Q: What does HSE06 give for trigonal BaScO₆I (space group P312, trigonal)?
A: The computed min. direct gap is 4.183 eV.

Task: estimate the r2SCAN result for tetragonal Ti₅Ni₃ (space group P4/mmm, tetragonal) (+1.2% biaxial strain in the (001) plane).
Answer: electronic DOS in a window of about ±0.2 eV centered on the Fermi energy 0.988 states/eV per atom, E(ε) − E(0) 1.623 meV/atom and mean in-plane normal stress in the tension-positive convention 1.457 GPa